{"formula": "Al3Sc", "sg": "Pm-3m, no. 221", "case": "L12 phase, under P = −2 GPa, tensile loading along [111], remaining stress components relaxed, stress and strain referred to the hydrostatic state", "xc": "r2SCAN meta-GGA", "dilatation at 1% applied strain in tension [%]": 0.7, "dilatation at 2.5% applied strain in tension [%]": 1.8, "dilatation at 5% applied strain in tension [%]": 3.7, "dilatation at 7.5% applied strain in tension [%]": 5.6, "dilatation at 10% applied strain in tension [%]": 7.6, "dilatation at 12.5% applied strain in tension [%]": 9.9}